First-principles data

## monoclinic Hf2Te3 (P21/m)
DFT-PBEsol results
volume per atom: 26.7 Å³/atom

## tetragonal CaAg2Zn2 (I4/mmm), neutral missing Ag atom, supercell size: 25 atoms
DFT (LDA) results
N(E) within ~0.4 eV of E_F: 0.455 states/eV per atom

## hexagonal SrAuAg (P-6m2), (11-20) face, 11.8 Å thin film
MACE-MPA-0 (machine-learned potential) results
surface energy per unit area: 0.60 J m⁻²

## TiTaNb2Co8 (P-4m2), neutral Nb-on-Co antisite (site 2 of 2), 24-atom cell
DFT-r2SCAN results
remark: doubtful
average outward displacement of the defect's nearest neighbors: 0.071 Å
maximum displacement of a host atom from its unrelaxed position: 0.093 Å

## tetragonal LaRhBN (P4/nmm)
PET-OMAD-S (machine-learned potential) results
formation energy from the elements: -1.06 eV per atom

## tetragonal ZrMnPt2 (I4/mmm), (100) face, 10.0 Å thin film
DFT-PBEsol results
net spin moment: 0.86 μB/atom

## Mg3RhCu2In3, thin film exposing the (10-10) face, roughly 13 angstroms thick, using the ordered phase's crystallographic axes, outermost indium atoms replaced by gallium
AM05 results
E_vac − E_F: 3.56 eV

## BaRhAg2In4 (R-3m), (11-20) surface, 11.5 Å film
BEEF-vdW results
E_vac − E_F: 3.85 eV

## AgBGeO4 (I-4)
optB86b-vdW results
remark: doubtful: it includes the strain energy of another functional's geometry
formation energy from the elements: -1.68 eV per atom

## PbSO (P213)
DFT-PBEsol results
remark: doubtful: the cell and its end members may not have kept one structure
ΔH_mix relative to PbO2 (Pa-3) and PbS2 (Pa-3): 237.7 meV per atom

## trigonal ScCuSe2 (P3m1)
DFT-r2SCAN results
elastic stiffness coefficient c44: 25.49 GPa
Poisson's ratio (Voigt–Reuss–Hill average): 0.315
longitudinal wave velocity of the polycrystalline aggregate: 4.743 km/s
shear sound speed (polycrystalline): 2.463 km/s
Debye temperature derived from elastic moduli: 297.9 K

## Hf4ZnInC2 (P-6m2), Cd substituting for In, 1 in 4
SCAN+rVV10 results
remark: doubtful: it includes the strain energy of another functional's geometry
substitutional energy: 0.79 eV

## tetragonal MgZn4Se5 (I-4), (100) face, 4.5 Å thin film
DFT-HSE06 results
surface energy per unit area: 0.56 J m⁻²

## Ba5Sr4 (I4/mmm), (100) surface, 7.2 Å film
DFT-PBEsol results
computed energy band gap: 0.00 eV

## monoclinic Ca2Ti3O8 (C2/m), (110) face, 15.7 Å thin film
DFT-r2SCAN results
ionization energy: 6.32 eV

## trirutile Cr2TeO6, (001) face, 18.3 Å thin film
MGGAC results
net spin moment: 0.56 μB/atom

## monoclinic BaCuCrTe3 (P21/m)
SevenNet-0 (machine-learned potential) results
bulk modulus B: 37 GPa

## hexagonal Ca3CoIn3Sn2 (P-62m), Mg replacing Sn, 1 of 6 replaced
PET-OMat-S (machine-learned potential) results
substitutional energy: 0.79 eV

## orthorhombic BaPbTa2O6 (Cmmm), N replacing O (6-fold site), 1 of 18 replaced
DFT-r2SCAN results
a: 5.759 Å
b-axis length: 5.762 Å
unit-cell parameter c: 8.181 Å
average distance from the impurity site to the 2 nearest atoms: 1.976 Å
relative change in volume per atom: 0.120 %

## tetragonal Na2MnSiSe4 (P-4)
RS-DDH results
computed widest DOS gap near the Fermi level E_F: 3.288 eV
computed gap between the highest occupied and lowest unoccupied levels: 3.288 eV
largest atomic spin magnetic moment: 4.477 μB

## Ti2GaC MAX phase (P63/mmc), Mg replacing Ti, 1 of 16 replaced
DFT-r2SCAN results
substitutional energy: 2.40 eV

## chalcopyrite ZnGeAs2 (I-42d), P replacing Zn, 1 of 16 replaced
PET-OMat-S (machine-learned potential) results
substitutional energy: 2.27 eV

## orthorhombic MoPt2Ge3 (Pmc21), (010) face, 9.3 Å thin film
DFT-r2SCAN results
N(E) within ~0.2 eV of E_F: 0.511 states/eV per atom

## monoclinic PtSeO3 (P21/m)
r2SCAN+rVV10 results
bulk modulus B: 37 GPa